Computed values

Crystal & Symmetry & Case & Theory & Result \\
\hline
A-site-ordered perovskite Mn4Cu3YO12 & Im-3 & - & r2SCAN+U & ⟨V_Bader⟩(Y) 11.4 Å^3; ⟨V_Bader⟩(Cu) 9.4 Å^3; ⟨V_Bader⟩(Mn) 6.7 Å^3; ⟨V_Bader⟩(O) 10.4 Å^3 \\
GaInNa2F6 & R3 & - & r2SCAN & electron occupation of the 4p subshell per gallium atom 0.6; VBM-referenced center of mass of the occupied Ga 4p partial DOS -5.23 eV; electron occupation of the 2p subshell per fluorine atom 5.6; VBM-referenced center of mass of the occupied F 2p partial DOS -3.90 eV \\
CeLaH4 & P4/mmm & - & r2SCAN & ⟨V_Bader⟩(La) 24.1 Å^3; ⟨V_Bader⟩(Ce) 23.3 Å^3; ⟨V_Bader⟩(H) 10.2 Å^3 \\
Y4SnCBi & Cmcm & - & r2SCAN & real part of the dielectric constant at a wavelength of 633 nm 8.9; absorptive part ε2 of the complex permittivity for 633 nm light 12 \\
TaMn2O5 & Cmcm & - & r2SCAN+U & V/N 12.7 A^3/atom \\
La2PSe & Pmmn & - & r2SCAN+rVV10 & ⟨V_Bader⟩(La) 22.9 Å^3; ⟨V_Bader⟩(P) 32.4 Å^3; ⟨V_Bader⟩(Se) 33.3 Å^3 \\
La4Se3S & Cmmm & - & r2SCAN+rVV10 & EF-referenced center of mass of the occupied S 3p partial DOS -4.76 eV \\
Ir5Ac2B4 & Fmmm & Ir-193 Mossbauer data & r2SCAN & site-averaged isomer shift δIS (rel. to Ir metal) 0.18 mm/s \\
Bi6FeTi4O18 & Fmm2 & - & HSE06 & computed smallest direct band-gap energy Eg,dir 1.18 eV \\
K5Ti2S6 & C2/c & - & r2SCAN+rVV10 & heat of formation -1.58 eV/atom \\
Ni2ErB2 & C2/c & - & r2SCAN & DOS at EF 0.45 per eV per atom \\
RuScSr2O6 & Fm-3m & - & r2SCAN & mass per unit volume 5.45 g cm⁻³ \\